* Sc₅Co₄Si (P4/mmm): mBEEF (remark: doubtful) spin polarisation in the vicinity of the Fermi level 24.78 %
* NaLiGeTeO6 (R3), +1% biaxial strain in the (0001) plane: DFT-HSE06 V/N 12.0 Å³ per atom
* HfSeH2 (R3m): DFT-PBEsol formation energy from the elements -0.84 eV atom⁻¹
* Pt₄S (P-42₁c): rMS-RPBEl DOS near EF (about ±0.2 eV) 0.494 states/eV per atom
* LaCdIn₂Al₄ (P4/mmm), uniaxial strain ε = +1.5% along [110]: DFT-PBEsol DOS near EF (about ±0.2 eV) 0.359 states/eV per atom, E_strain 0.589 meV per atom, axial stress under uniaxial loading (tensile positive) 0.550 GPa
* VCl3 (C2/c), at 2 GPa: r2SCAN+D3(BJ) largest atomic spin magnetic moment 1.908 μB
* Ba₄RuAu (C2/m): DFT-HSE06 wavenumber of the lowest-lying optical phonon at the Brillouin zone centre (negative if imaginary) -71.53 cm⁻¹
* TiVS₂Se₂ (P-3m1): PBEsol+DMFT maximum PM-phase persistent d-shell moment 0.665 μB, highest instantaneous on-site magnetic moment of the d electrons 1.952 μB, mass enhancement m*/m 1.643